Crystal & System & Theory & Remark & net areal density of Nb atoms added per cycle at 100 °C [atoms/nm²] & net areal density of Si atoms added per cycle at 100 °C [atoms/nm²] & net areal density of Nb atoms added per cycle at 200 °C [atoms/nm²] & net areal density of Si atoms added per cycle at 200 °C [atoms/nm²] & net areal density of Nb atoms added per cycle at 300 °C [atoms/nm²] & net areal density of Si atoms added per cycle at 300 °C [atoms/nm²] \\
\hline
thermal ALD of NbSi₂ on Si-terminated NbSi₂(101̄2) using Nb(N(CH₃)₂)5 followed by SiH₃N(CH₃)₂ & doses: 10 Pa for 2 s then 100 Pa for 10 s, with 5 s purges & a mean-field microkinetic model on RPBE//rev-vdW-DF2 (worse than guessing on published processes) & this model missed its lab check; growth from the precursor alone may be false; the model has no sink for the precursor's carbon, so any that stays limits growth; saturation is unsure, as dense layers rebuild the surface; no growth of NbSi2; that may be false, as this functional puts deposition too far uphill & 0.00 & 0.00 & 0.00 & 0.00 & 0.00 & 0.00 \\